## BaSrIrZn6 in P3m1
BEEF-vdW results
density of states within about 0.2 eV of the Fermi level: 0.477 states/eV per atom

## Sn2GePb in I-42d, -0.75% strain applied along the [001] axis
r2SCAN results
density of states within about 0.2 eV of the Fermi level: 0.076 states/eV per atom
energy relative to the unstrained cell: 0.282 meV/atom
uniaxial stress, positive in tension: -0.317 GPa